First-principles data

Formula; Case; Method; Remark; Cl 2p3/2 BE (vs. E_vac of the adsorbate-free surface, one-point calibration to experiment) [eV]
clean (-111)-oriented monoclinic HfO₂ surface; "Cl atom (bonded to Mo, and to Hf of the surface; Cl-Mo 2.69 Å, Cl-surface Hf 2.54 Å) of intact adsorbed MoOCl4, 0.76 nm⁻² coverage"; r2SCAN ΔSCF on r2SCAN+rVV10 geometries; its lab check passed, but had no case like this; 203.48
hydroxylated α-cristobalite SiO₂(101) (single silanols, 4.9 OH/nm²); "Cl atom (in ClH2NOV; bonded to V) of the adsorbed product of the step O-VOCl2* + NH3 → O-VOCl(NH2)* + HCl (earlier: VOCl3 binds at O-H and loses Cl as HCl), 0.61 nm⁻² coverage"; PBEsol ΔSCF on r2SCAN+rVV10 geometries; "its lab check passed, but had no case like this; the product may have lower forms"; 204.93